DFT-r2SCAN predicts that Y4AuTeS2 (space group P2/m) has a 5p orbital population per Te atom (occupied states) of 4.5, a tellurium 5p band centre (filled states only, Fermi level at zero) of -4.17 eV, a 3p orbital population per S atom (occupied states) of 4.7 and a sulfur 3p band centre (filled states only, Fermi level at zero) of -5.26 eV.